Simulation summary

Crystal & Symmetry & Theory & Remark & top zone-centre optical mode [1/cm] \\
\hline
Ga1 La1 N1 Si1 & P4/nmm & hybrid DFT (HSE06) & without LO-TO splitting & 832 \\